{"compound": "Mo3Se2Te4", "space_group": "P3m1", "method": "rev-vdW-DF2", "energy of formation [eV/atom]": -0.36}
{"compound": "Sc6FeAg2", "space_group": "Amm2", "method": "r²SCAN-L", "energy of formation [eV/atom]": -0.08}